crystal & symmetry & system & functional & remark & result \\
\hline
monoclinic HfO2 & P21/c & interstitial Ru, net spin 1 μB at charge +1 and 0 μB at charge 0 & DD-r2SCAN & such values missed their lab check & ΔE$_{rel}$ at q = +1, initial geometry q = 0 0.94 eV; mean number of phonons emitted (Huang–Rhys factor) on relaxing in charge state +1 from the charge 0 geometry 27; ħΩ (charge +1, +1/0 configuration coordinate) 28 meV; ΔE$_{rel}$ at q = 0, initial geometry q = +1 0.95 eV; mean number of phonons emitted (Huang–Rhys factor) on relaxing in charge state 0 from the charge +1 geometry 27; ħΩ (charge 0, +1/0 configuration coordinate) 28 meV \\
gaseous Ti(O)H & - & name: hydridooxotitanium & ωB97M-V without VV10//ωB97X-D3(BJ) & - & permanent dipole moment (PDM) 5.14 D \\
intermediate in the aqueous cleavage of the Si-F bond of SiH(SiH3)2-F (a cluster model of silicon after a halogen's etch) by OH⁻ & - & 3 further explicit waters, etchant at 1 mol/L, associative path; at this point: adduct & B3LYP-D4/C-PCM & - & internuclear distance of the scissile Si–F bond to the leaving group 1.908 angstrom; new-bond length d(Si–O) 1.805 angstrom; angle between the newly formed bond and the leaving-group bond 174 degrees \\
layered hexagonal GaN doped with 16.7 cat% B, held flat & - & ε$_{xx}$ = ε$_{yy}$ = -3% referred to the wurtzite phase's (0001) plane, one SQS realization, Ga$_{40}$B$_8$N$_{48}$ & r²SCAN & not checked against measurements & a lattice parameter 2.984 angstrom; lattice parameter c 6.236 angstrom \\